polar orthorhombic (Pca21) Hf0.5Zr0.5O2 with Y on 18.8% of the cation sites and compensating vacancies on 4.69% of the O sites, stress-free, one quasi-random Hf13Zr13Y6O61 cell
functional: hybrid DFT (HSE06)
remark: not checked against measurements; the polar phase is strongly distorted; a more distorted form of the stress-free polar phase is lower
Hill bulk modulus: 196 GPa
Hill shear modulus: 88 GPa

borophosphosilicate glass with three B and two P to 14 Si (modelled as Si28B6P4O75), reaction P-O + HF → P-F + H-O of one molecule with one P-O bond, at one 1.57 Å bond picked as typical, with the attacked P bonded to 4 O, and the leaving O to 1 P and 1 Si at an angle of 134° to the bond
functional: transition-state theory on r2SCAN+rVV10
remark: not checked against measurements; the glass is a bond-switching model; other bonds change too; the highest of 2 saddles; the H passes by way of another atom; a higher saddle may lie on the way; no tunnelling or back reaction
log10 of the prefactor in s⁻¹ (including the zero-point term, 25 °C): 12.6
log10 of the rate constant in s⁻¹ (once the molecule is beside the bond, 400 °C): 1.1
log10 of the rate per bond in s⁻¹ (in equilibrium with the gas at 1 bar, 400 °C): -1.6
log10 of the prefactor in s⁻¹ (including the zero-point term, 400 °C): 12.4
log10 of the rate constant in s⁻¹ (once the molecule is beside the bond, 900 °C): 5.9
log10 of the rate per bond in s⁻¹ (in equilibrium with the gas at 1 bar, 900 °C): 1.3